{"formula": "thermally activated ALD of PtSi using PtF₆/SiH₃CH₃ cycles on PtSi(011) terminated by silicon (cell edges b < a < c)", "case": "doses: 10 Pa for 2 s then 100 Pa for 10 s, with 5 s purges", "xc": "a mean-field microkinetic model on RPBE//rev-vdW-DF2 (worse than guessing on published processes)", "remark": "this model missed its lab check; some by-products' volatility is assumed; saturation is unsure, as dense layers rebuild the surface; no growth of PtSi; that may be false, as this functional puts deposition too far uphill; not yet steady", "net Pt growth per cycle at 300 °C [atoms/nm²]": -0.017, "net Si growth per cycle at 300 °C [atoms/nm²]": -0.017}